CHCHCO adsorbed on the Rh(111) surface
functional: r2SCAN+rVV10//rev-vdW-DF2
remark: the same calculation in rev-vdW-DF2 missed its lab check; the slab's lower magnetic state isn't used
energy of formation from CH4(g), H2O(g) and H2(g): 3.45 eV

SiBr2N(CH3)2 adsorbed on Si-terminated HfSi(210) (axes b < c < a)
functional: r2SCAN+rVV10//rev-vdW-DF2
remark: the same calculation in rev-vdW-DF2 missed its lab check; a bond is so stretched that an adsorbate may be little more than its pieces; some starts fell apart, so it may be short-lived
E_f vs. CH4(g), NH3(g), SiH4(g), HBr(g) and H2(g): -1.72 eV

CH3C(CH2)C(CH3)CHO adsorbed on Ru(10-15)
functional: RPBE//rev-vdW-DF2
remark: the same calculation in rev-vdW-DF2 missed its lab check
energy of formation from CH4(g), H2O(g) and H2(g): 5.42 eV

O interstitial in amorphous In-Ga-O (In:Ga = 3:1), at a site where it rests at charge 0 as a peroxide ion, with O bonded to In at 2.11 Å, In at 2.13 Å, and O bonded to In at 2.12 Å, Ga at 2.14 Å, Fermi level at the conduction band minimum, against ½O2
functional: DD-PBE0
remark: a learned potential made the glass; not checked against measurements, and a related check on crystals missed; one site in one model
energy required to form the defect in charge state -2: -0.82 eV

an interstitial O2 molecule in amorphous In-Zn oxide (In:Zn = 1:3), mean over sites beside voids, Fermi level at the conduction band minimum, against O2 gas
functional: HSE06 (relaxed in HSE06)
remark: a learned potential made the glass; not checked against measurements, and a related check on crystals missed; without dispersion
energy required to form the defect in charge state 0: 1.65 eV
energy required to form the defect in charge state -1: 0.85 eV
energy required to form the defect in charge state -2: 0.53 eV

SiH2F adsorbed on Si-terminated C54-TiSi2(111)
functional: r2SCAN+rVV10//rev-vdW-DF2
remark: the same calculation in rev-vdW-DF2 missed its lab check
energy of formation from HF(g), SiH4(g) and H2(g): -1.63 eV

a-InGaZnO (In:Ga:Zn = 5:1:6) with one O atom replaced by N, O position, pre-defect bond distances (Å): 2.03 (In), 2.05 (Zn), 2.09 (In), 2.44 (Zn), EC − EF = 0, ref. ½N2 and ½O2
functional: HSE06
remark: a learned potential made the glass; not checked against measurements, and a related check on crystals missed; one site in one model
energy required to form the defect in charge state +1: 5.01 eV
energy required to form the defect in charge state -1: 4.39 eV

N occupying the oxygen site in underdense a-InGaZnO4 (ρ = 4.75 g cm⁻³), oxygen position formerly bound to gallium (1.83 Å) and indium (2.10, 2.21 Å), electron chemical potential at the CBM, atomic references ½N2 and ½O2
functional: HSE06
remark: a learned potential made the glass; not checked against measurements, and a related check on crystals missed; a single hole may be bound too weakly; one site in one model
energy required to form the defect in charge state 0: 4.59 eV

interstitial O2 molecule in a-InGaZnO of composition In:Ga:Zn = 2:1:2, at a site next to a void, relaxing in charge state 0 to triplet O2 with one O–Zn bond of 2.45 Å and the other O not bonded to any metal, Fermi level at the CBM, relative to O2 gas
functional: HSE06 (relaxed in HSE06)
remark: a learned potential made the glass; not checked against measurements, and a related check on crystals missed; without dispersion; one site in one model
energy required to form the defect in charge state -1: 0.87 eV
energy required to form the defect in charge state -2: 0.60 eV

amorphous indium gallium zinc oxide (In:Ga:Zn = 1:1:2 in atomic ratio) with interstitial oxygen, at a site where it rests at charge 0 as a peroxide ion, with O bonded to Ga at 1.89 Å, Ga at 1.97 Å, and O bonded to Zn at 2.10 Å, In at 2.14 Å, Fermi level at the conduction band minimum, against ½O2
functional: HSE06
remark: a learned potential made the glass; not checked against measurements, and a related check on crystals missed; one site in one model; includes a lasting rearrangement of the glass
energy required to form the defect in charge state -2: -1.12 eV

atomic Ta adsorbed on N-terminated ε-TaN(10-11)
functional: optB88-vdW//rev-vdW-DF2
remark: the same calculation in rev-vdW-DF2 missed its lab check
formation energy referenced to solid Ta: 1.56 eV

Ni(PF3)3 on Al/Ni-terminated NiAl(110) in the presence of preadsorbed Al(CH3) (4.9 × 10¹⁴ cm⁻²), periodic surface cell of 1.64 square nanometres
functional: r2SCAN+rVV10//rev-vdW-DF2
remark: the same calculation in rev-vdW-DF2 missed its lab check on clean surfaces
energy of formation from Ni(s), HF(g), PH3(g) and H2(g): -7.45 eV
change in adsorption energy relative to the clean surface (positive = weaker binding): 0.00 eV

NH2NH on Ir(111) with 3.9 preadsorbed NH per nm², periodic surface cell of 1.03 square nanometres
functional: RPBE//rev-vdW-DF2
remark: the same calculation in rev-vdW-DF2 missed its lab check on clean surfaces; the layer has a lower arrangement that the search missed; the search may have missed a lower arrangement of the layer
formation energy (reference species: NH3(g), H2(g)): 2.25 eV
change in adsorption energy relative to the clean surface (positive = weaker binding): 0.84 eV

atomic O adsorbed on Ni/Si-terminated NiSi(111) precovered with 10.4 O per nm², 1.16 nm² cell
functional: RPBE//rev-vdW-DF2
remark: the same calculation in rev-vdW-DF2 missed its lab check on clean surfaces; the surface itself rearranges; the layer rearranges into a lower form than its reference; the layer has a lower arrangement that the search missed; the search may have missed a lower arrangement of the layer; may include a further rebuilding of the surface
formation energy (reference species: H2O(g), H2(g)): -1.14 eV
change in adsorption energy relative to the clean surface (positive = weaker binding): -0.23 eV

an O vacancy in amorphous In-Ga oxide (In:Ga = 1:2), mean over 4 sites with 2 In + 2 Ga around the O site, Fermi level at the conduction band minimum, against ½O2
functional: HSE06
remark: a learned potential made the glass; not checked against measurements; some of its traps are shallow in r2SCAN, and may ionise in a larger cell
energy required to form the defect in charge state 0: 3.50 eV

adsorbed MoNCl on β-phase Mo2N(001) with a mixed Mo–N termination
functional: optB88-vdW//rev-vdW-DF2
remark: the same calculation in rev-vdW-DF2 missed its lab check
energy of formation from Mo(s), HCl(g), NH3(g) and H2(g): -1.43 eV

SiC/Al3Ti(110) (Al-terminated)
functional: rev-vdW-DF2
remark: this method missed its lab check
energy of formation from CH4(g), SiH4(g) and H2(g): 1.21 eV

CH3C(C)CH2/TaSi2(10-12) (Si-terminated)
functional: rev-vdW-DF2
remark: this method missed its lab check; the surface itself rearranges
formation energy (reference species: CH4(g), H2(g)): 3.00 eV

N(CH3)2 adsorbed on Al-terminated θ-CuAl2(001) precovered with 13.7 O per nm², 1.46 nm² cell
functional: r2SCAN+rVV10//rev-vdW-DF2
remark: the same calculation in rev-vdW-DF2 missed its lab check on clean surfaces; the surface itself rearranges; the layer rearranges into a lower form than its reference; the layer has a lower arrangement that the search missed; may include a further rebuilding of the surface
energy of formation from CH4(g), NH3(g) and H2(g): -0.04 eV
change in adsorption energy relative to the clean surface (positive = weaker binding): -0.93 eV

ScCp adsorbed on Al/Sc-terminated Al3Sc(111)
functional: rev-vdW-DF2
remark: this method missed its lab check
ΔEf (vs. Sc(s), CH4(g), H2(g)): 3.57 eV

CCHCH2O adsorbed on the Pt(111) surface
functional: optB88-vdW//rev-vdW-DF2
remark: the same calculation in rev-vdW-DF2 missed its lab check
energy of formation from CH4(g), H2O(g) and H2(g): 3.81 eV

CHNH2 on Co/Si-terminated CoSi(100)
functional: RPBE//rev-vdW-DF2
remark: the same calculation in rev-vdW-DF2 missed its lab check
energy of formation from CH4(g), NH3(g) and H2(g): 1.50 eV

a-InGaZnO (In:Ga:Zn = 1:3:2) with one O atom replaced by F, oxygen position formerly bound to gallium (1.87 Å) and indium (2.07, 2.07 Å), electron chemical potential at the CBM, atomic references ½F2 and ½O2
functional: HSE06
remark: a learned potential made the glass; not checked against measurements; one site in one model; the ion has left its site, so it's more like an interstitial near a neutral vacancy
energy required to form the defect in charge state -1: 0.02 eV

a-InGaZnO (In:Ga:Zn = 2:1:1) with one O atom replaced by F, site: O, original coordination: 2 Ga (1.83, 1.84 Å) + 1 Zn (2.03 Å), Fermi level: CBM, reference states: ½F2 and ½O2
functional: HSE06
remark: a learned potential made the glass; not checked against measurements; one site in one model
energy required to form the defect in charge state +1: -0.98 eV